Calculated properties

crystal; space group; system; method; result; experimental value
AlGaN2; Pmn21; (100) facet, 7.9 Å film; HSE06@PBE; ionisation energy 6.63 eV; -
matlockite-type BaFCl; -; (100) facet, 4.3 Å film; r2SCAN; calculated band gap 6.32 eV; -
Cd4S2TeSe; Pm; -; Stillinger-Weber (force field); "speed of sound (shear waves, polycrystal) 2.407 km s⁻¹; Debye temperature from elastic constants 263.3 K"; -
InAlSc8N10; P2/m; -; PET-OMAD-S (machine-learned potential); bulk modulus B_0 196 GPa; -
AlInS3; R3c; -; PET-MAD-S 1.6 (machine-learned potential); "elastic stiffness c44 35.20 GPa; maximum phonon frequency at Γ (simulation cell) 374.3 cm⁻¹; Poisson's ratio ν_H in the Hill approximation 0.295; polycrystalline longitudinal sound velocity 5.971 km s⁻¹; speed of sound (shear waves, polycrystal) 3.217 km s⁻¹; Debye temperature from elastic constants 397.1 K"; -
CdPO3; -; 2D sheet; PBEsol; EA 6.03 eV; -
Bi2Sb2SeTe5; Cm; As_Bi (site 1 of 2), 1 in 6; PET-OMAD-S+D3(BJ) (machine-learned potential); energy of substitution 0.59 eV; -
cubic TiSrO3; -; vanadium dopant on a titanium site, 25% V; PBEsol; "a-axis lattice constant 3.874 Å; average distance from the impurity site to the 6 nearest atoms 1.905 Å; per-atom volume change ΔV/V_0 -1.464 %"; -
SrBaF4; P4/nmm; (100) facet, 8.4 Å film; PBE; ionisation energy 6.38 eV; -
double perovskite WZnSr2O6; P21/c; (010) facet, 5.6 Å film; PBEsol; "mean NN distance 1.935 Å; slab thickness between the outermost nuclei 4.834 Å; shortest interatomic distance 1.785 Å"; -
wurtzite AlP; P63mc; -; PBEsol; atomic volume 20.5 Å³ per atom; -
Mg3Sb2; C2/m; V_Sb (q = 0), under -2% of biaxial strain in the (10-10) plane, 30-atom cell; PBEsol; "calculated largest spacing between adjacent energy levels near the Fermi level 0.443 eV; calculated energy separation between the highest filled and lowest empty states 0.000 eV"; undoped Mg3Sb2 (hexagonal, P-3m1): band gap 0.82 eV